Mo$_{2}$Co (I4/mcm) (in the Ta$_{2}$Co lattice) was studied in PBE, where its theoretical band gap equals 0.00 eV.
Ga4Al4N7As (Pm) (at 3 GPa) was studied in PBE+D3, where its theoretical band gap equals 0.00 eV.
Within r²SCAN+rVV10, SnGeO$_{2}$ (P4/nmm) (-1.5% biaxial strain parallel to (001)) is found to have a theoretical band gap of 0.62 eV.
Ni4AgCuSn2 (R-3m) (+1.6% biaxial strain in the (0001) plane) was studied in PBE, where its theoretical band gap equals 0.00 eV.